Simulation summary

Q: What does r²SCAN give for NaCaPt2Cd (No. 44)?
A: The D_calc is 8.72 g/cm^3, the energy relative to the most stable decomposition products is 34 meV/atom, the energy of cohesion is 3.74 eV per atom and the DOS at the Fermi level is 0.29 per eV per atom.

Task: estimate the r2SCAN+U result for MnTiO4 (Cmmm).
Answer: D_calc 4.68 g/cm^3 and energy relative to the most stable decomposition products 13 meV/atom

Task: estimate the GGA-PBE result for KGaSiO4 (No. 173).
Answer: D_calc 3.09 g/cm^3, energy relative to the most stable decomposition products -61 meV/atom and energy of cohesion 5.26 eV per atom

Task: estimate the r²SCAN result for Ti3Ag2 (No. 139).
Answer: D_calc 6.96 g/cm^3, energy relative to the most stable decomposition products 40 meV/atom, energy of cohesion 3.97 eV per atom and DOS at the Fermi level 0.83 per eV per atom

Task: estimate the r²SCAN result for ScNiSi (No. 129).
Answer: D_calc 4.77 g/cm^3, energy relative to the most stable decomposition products 85 meV/atom, energy of cohesion 5.27 eV per atom and DOS at the Fermi level 0.51 per eV per atom

Task: estimate the GGA-PBE result for LiMnNiSn (No. 216).
Answer: D_calc 6.93 g/cm^3, energy relative to the most stable decomposition products 43 meV/atom, energy of cohesion 3.56 eV per atom and DOS at the Fermi level 0.18 per eV per atom

Q: What does r²SCAN give for tetragonal lanthanum oxyfluoride?
A: The D_calc is 6.05 g/cm^3 and the energy of cohesion is 6.61 eV per atom.
As measured, LaOF (phase not stated) has a density of 6.02 g/cm³.

Task: estimate the r2SCAN+U result for Sr3Bi2Fe2O9 (No. 44).
Answer: D_calc 6.33 g/cm^3, energy relative to the most stable decomposition products 58 meV/atom and DOS at the Fermi level 0.11 per eV per atom

Task: estimate the GGA-PBE result for Ti6ZnAl (No. 187).
Answer: D_calc 4.77 g/cm^3, energy relative to the most stable decomposition products 14 meV/atom, energy of cohesion 4.71 eV per atom and DOS at the Fermi level 1.45 per eV per atom

Q: What does r²SCAN give for KCdBi2 (No. 139)?
A: The D_calc is 6.64 g/cm^3, the energy relative to the most stable decomposition products is 67 meV/atom, the energy of cohesion is 1.88 eV per atom and the DOS at the Fermi level is 0.38 per eV per atom.

Q: What does r2SCAN+rVV10 give for LaGd(NH2)6 (No. 148)?
A: The D_calc is 3.38 g/cm^3, the energy relative to the most stable decomposition products is -17 meV/atom and the energy of cohesion is 3.92 eV per atom.

Q: What does r²SCAN give for Na2AuSb (Cmcm)?
A: The D_calc is 5.89 g/cm^3, the energy relative to the most stable decomposition products is -67 meV/atom and the energy of cohesion is 2.58 eV per atom.